[r2SCAN] Cs₃Cu₂I (No. 123): bulk modulus = 10 GPa
[PBEsol] Al₄Ga₂InN₇ (No. 160): formation energy = -0.98 eV/atom
[HSE06] Ru2Rh4Ni5 (P-1): density of states within about 0.4 eV of the Fermi level = 0.845 states/eV per atom
[r2SCAN] Mg₄Sb₃SnSr₄ (No. 6): formation energy = -0.75 eV/atom
[r2SCAN] Au7Zn2 (P-31m): formation energy = -0.09 eV/atom
[PBEsol] FeGaO₄ (No. 109): density of states within about 0.4 eV of the Fermi level = 0.337 states/eV per atom, largest spin moment on one atom = 1.999 μB
[vdW-DF-cx] Li₂PbSn₃Te₆ (No. 12) (remark: doubtful: it includes the strain energy of another functional's geometry): formation energy = -0.47 eV/atom
[HSE06] B₂InN₃ (No. 176): computed band gap = 3.12 eV
[r2SCAN] Cr8Ir (I4/mmm), +1.5% uniaxial strain along [001]: computed band gap = 0.00 eV
[PBEsol] Ir₂MnSn₄ (No. 166) (remark: not the ground state): density of states within about 0.2 eV of the Fermi level = 0.664 states/eV per atom, spin polarisation near the Fermi level = -35.24 %, elastic constant C11 = 150.8 GPa, elastic constant C12 = 121.2 GPa, elastic constant C13 = 116.9 GPa, elastic constant C33 = 128.4 GPa
[r2SCAN] VSnO4 (Pmn21): volume = 12.1 Å³/atom
[MS2] 1T-titanium(IV) selenide, +1.5% uniaxial strain parallel to [11̄00]: reflectance at 589 nm = 40.11 %, refractive index at 589 nm = 2.076, extinction coefficient at 589 nm = 2.099, refractive index at 193 nm = 1.024, extinction coefficient at 193 nm = 1.579 [experimental value: unstrained TiSe2 (P-3m1): refractive index = 5.92]
[revPBE0] C8H6N2O2Se4 (P-1): computed smallest direct gap = 2.011 eV
[r2SCAN] CoIr₂Mo (No. 63): longest distance from Co to its first shell of neighbours = 2.706 Å
[BEEF-vdW] VS₂ (vanadium(IV) sulfide) (No. 186): density of states within about 0.2 eV of the Fermi level = 0.795 states/eV per atom
[LDA] Se₄SnZr, isolated sheet, strained +0.5% along both in-plane axes (remark: doubtful): work function = 6.20 eV